* Sr₄LiAg₃Te₄F₄ (I4̄2m, No. 121): vdW-DF-cx (remark: doubtful: it includes the strain energy of another functional's geometry) ΔH_mix relative to SrLiTeF (P4/nmm) and SrAgTeF (P4/nmm) -2.774 meV/atom
* Sr₄Li₃AgTe₄F₄ (I4̄2m, No. 121): DFT-PBEsol ΔH_mix relative to SrLiTeF (P4/nmm) and SrAgTeF (P4/nmm) -6.282 meV/atom